With HISS, we obtain for O-deficient site (V_O) with added F close to the a-Al₂O₃/a-InGaZn₄O₇ interface (2.2 Å into the amorphous InGaZn4O7 from interface 1) (remark: one site in one model; shallow levels aren't counted) a charge state stable throughout the band gap of amorphous InGaZn₄O₇ of 1 e. With DFT-HSE06, we obtain for In on Hf's site near the interface of amorphous HfO2 on amorphous InGaZn4O7 (5.8 Å into the amorphous HfO2 from interface 1, at a site bonded to 7 O) (remark: one site in one model; shallow levels aren't counted) a charge state stable throughout the band gap of amorphous InGaZn₄O₇ of -1 e.